Q: What does HSE give for La on Si's site near the interface of SiO2 on the polar faces of 4H-SiC (0.9 Å into the 4H-SiC from interface 2, the C face, (000-1), of 4H-SiC against SiO2, at a site bonded to 4 C) (remark: one site in one model)?
A: The total spin magnetic moment (q = 0) is 1 μB, the minimum bond length at the La atom (La–C bond), charge state 0 is 2.334 angstrom, the atomic charge of La in the intrinsic atomic orbital basis, charge state 0 is 0.71 e and the Hirshfeld spin population of the most spin-polarized atom, C, charge state 0 is 0.43 μB.

Q: What does HSE06-D3(BJ)//r2SCAN+rVV10 give for the reaction Cl* + H* → HCl(g) (recombinative desorption) at neighbouring atoms of two dimers in one row (Si-Cl and Ge-H) on otherwise H-covered Si0.75Ge0.25(001)-2×1, strained to the lattice of Si (−1.0%) (2.36 nm² cell) (remark: not checked against measurements; one random arrangement of the alloy)?
A: The ΔE_rxn (separated products) is 2.92 eV, the ΔE_rxn (adsorbed products, before desorption) is 2.67 eV and the energy cost of desorbing the gaseous product from the surface is 0.25 eV.

Task: estimate the LAK on r2SCAN geometries result for an O atom (bonded to 4 In; 3.07 Å from the defect) at an O vacancy (charge 0; the missing O was bonded to 3 In and 1 Ga; nearest metals In at 1.5 Å, In at 2.4 Å, Ga at 2.5 Å, In at 2.6 Å and In at 2.8 Å) in amorphous indium gallium oxide with an atomic In:Ga ratio of 3:1 (remark: such values missed their lab check; a learned potential made the glass; it may ionize in a larger cell; includes a lasting rearrangement of the glass).
Answer: ¹⁷O NMR quadrupolar coupling parameter C_Q 2.56 MHz

Q: What does r²SCAN give for tin incorporated on the zinc sublattice in zinc telluride in F-43m (total magnetization (μB): 1 for q = +1, 0 for q = 0)?
A: The ΔQ in the one-dimensional configuration coordinate diagram (+1/0) is 3.26 amu^½ Å and the maximum ionic displacement between the +1 and 0 charge states is 0.13 angstrom.

Q: What does HSE06 ΔSCF on r2SCAN+rVV10 geometries give for a C atom (bonded to 2 H, N and C) of intact adsorbed (3-aminopropyl)triethoxysilane on amorphous SiO2 with 4.1 F per nm² (coverage 0.69 per nm²) (remark: its lab check passed, but had no case like this; one small patch, and a learned potential made the glass; the surface is metastable, as it has a lower form)?
A: The C 1s binding energy (referenced to the vacuum level of the adsorbate-free surface, calibrated to one measured line) is 291.96 eV.

Task: estimate the BEEF-vdW on rev-vdW-DF2 geometries result for an ordered monolayer of the thiol C12H26S (R-SH → RS* + ½ H2, R = dodecyl) on pristine Re(0001) (remark: not checked against measurements; a small difference, which magnifies errors).
Answer: ΔE_rxn per additional molecule for a coverage change from 3.81 to 4.36 nm⁻² (exothermic if negative) -2.0 eV and ΔE_rxn per additional molecule for a coverage change from 4.36 to 5.08 nm⁻² (exothermic if negative) -1.1 eV

Task: estimate the r2SCAN on r2SCAN+rVV10 geometries result for a surface As atom (bonded to H, 2 Ga and In; 0.6 Å below the adsorbate-free surface's top heavy atom) beside reacted HBr (split into Br (on In) and H (on As)) on pristine In₀.₅Ga₀.₅As(110) (surface coverage 0.69 nm⁻²) (remark: the alloy is an ordered stand-in; other products may be lower).
Answer: ground-state Bader charge of As -0.32 e and As Bader charge (core-hole state, incl. hole charge) -0.42 e

Q: What does HSE give for O interstitial in 4:2:3 (In:Ga:Zn) amorphous In-Ga-Zn oxide (at a site where it rests at charge 0 as a peroxide ion, with O bonded to In at 2.14 Å, In at 2.25 Å, In at 2.34 Å, and O bonded to In at 2.15 Å, Fermi level at the conduction band minimum, against ½O2) (remark: a learned potential made the glass; not checked against measurements, and a related check on crystals missed; a single hole may be bound too weakly; one site in one model)?
A: The formation energy of the defect in the -1 charge state is 0.72 eV.

Task: estimate the DD-r2SCAN + one-dimensional multiphonon theory with HSE06 coupling result for the silicon–vacancy complex (Si_{C}–V_{C}) in 4H-carborundum (C h site and C k site, spin polarization 1 μB at q=+1, 0 μB at q=0, metastable atomic arrangement at q=+1) (remark: other routes probably dominate; such values missed their lab check badly, and real capture can be far faster).
Answer: direct MPE electron capture cross section at room temperature (initial charge +1) 3.5e-21 cm²

Q: What does rev-vdW-DF2//r2SCAN+rVV10 give for the reaction 1/2 F2(g) → F(surface) on F/O/Ir(111) with θ_O = 0.25 ML (fcc, 2×2) and 15.7 F nm⁻² (surface unit cell of 1.02 nm²) (remark: r2SCAN+rVV10 missed its lab check; a rebuilt layer, which a real surface needn't reach)?
A: The average reaction energy from zero to this coverage is -2.02 eV and the mean ΔE_rxn from 11.8 nm⁻² up to this coverage is -1.67 eV.

Q: What does r2SCAN molecular dynamics give for the recoil ejection of AlCl from the surface of initially bare α-Al2O3(0001), then modified (O replaced by 2 Cl: 5.1 per nm²) (kick along the outward normal to the group fragment of 1 Al and 1 Cl as a whole with ligands that it shared with its neighbours, which has 2 Al-O, 2 Al-Cl and 1 Cl-Al bonds to the surface and whose Al lies 4.32 Å below the highest atom, 1.37 nm² cell at 0 K, one trajectory after a recoil of 9.972 eV) (remark: may be off, as the trajectory didn't conserve energy well)?
A: The polar emission angle of AlCl₃ on clearing the surface is 23 °, the lateral center-of-mass kinetic energy of AlCl₃ upon detachment from the surface is 0.15 eV, the kinetic energy of the AlCl₃ group about its centre of mass as it comes free is 0.88 eV, the slab KE as the AlCl₃ fragment clears the surface is 2.80 eV and the max. displacement in the slab as the AlCl₃ group gets clear is 2.28 angstrom.

Q: What does r²SCAN give for an In atom (bonded to 6 O at 2.10 to 2.33 Å) in amorphous In-Ga-Zn oxide (In:Ga:Zn = 3:1:1) (defect-free, quenched sample 8) (remark: such values missed their lab check, which had only other elements; a learned potential made the glass; the sign means little, as η is near 1)?
A: The indium-115 quadrupolar coupling C_Q is -230 MHz and the EFG asymmetry parameter η is 0.95.

Task: estimate the r2SCAN on r2SCAN+rVV10 geometries result for a C atom (bonded to 3 H and N; one of 8 alike) of intact adsorbed Zr(NMe2)4 on bare NiSi(010), in the setting Pnma, whose b is the shortest axis (coverage 0.44 per nm²) (remark: the thin slab distorts; the surface is metastable, as it has a lower form; partly dissociated, with a bond stretched by over 18%).
Answer: ground-state Bader charge of C 0.35 e and peak-to-peak variation of the initial-state carbon 1s shift among like atoms 0.44 eV

Task: estimate the HSE06 ΔSCF on r2SCAN geometries result for a Ga atom (with a share of the trapped electrons; neighbours O at 1.90, 1.94 and 1.95 Å; nearest metal Zn at 2.49 Å; 1.61 Å from the defect) at an O vacancy with one H 3.6 Å away (charge -1; as H on metal; the missing O was bonded to 3 In and 1 Ga; the metals nearest to the vacant site are Zn at 1.5 Å, Ga at 1.6 Å, In at 2.5 Å, Zn at 2.8 Å and Zn at 3.5 Å) in amorphous oxide with a metal composition of In:Ga:Zn = 3:1:2 (remark: not checked against measurements; a learned potential made the glass; it may ionize in a larger cell; metals trap two of the electrons, and in HSE06 such forms are almost never as stable as charge +1; without the cell's charged background, about 0.2 eV higher per unit of positive charge).
Answer: Ga 2p BE shift vs. mean Ga BE of the defect-free film -0.56 eV

Task: estimate the HSE06 on r2SCAN geometries result for an O atom (neighbours In at 2.04 Å (which has 4 O), In at 2.11 Å (4 O), In at 2.24 Å (6 O); 3.38 Å from the defect) at an O vacancy holding one H (charge 0; as H on metal; the missing O was bonded to 1 In and 2 Ga; nearest metals Ga at 1.8 Å, In at 2.2 Å, Ga at 2.3 Å, Ga at 3.3 Å and Ga at 3.7 Å) in amorphous indium gallium oxide with an atomic In:Ga ratio of 1:2 (remark: a learned potential made the glass; this form is never the stable one in HSE06).
Answer: atomic s spin population ρ_s in the PAW sphere 0.009 electrons and p-projected spin density integrated over the atomic PAW sphere 0.091 electrons

Q: What does r2SCAN+rVV10 give for a gain peak (mostly the C-H stretch of CH3 bonded to C; the lower in wavenumber of 2 such) in the infrared difference spectrum (after less before, reacting groups only, field normal to the surface, 20 cm-1 line width) of the step SiH3(NiPr2) → SiH3* + NiPr2* on bare Mo(110) (1.1 nm² cell) (remark: not checked against measurements; the product may have lower forms)?
A: The gain in integrated IR intensity per cell, taken as that of one line of matching height is 4.2 km/mol.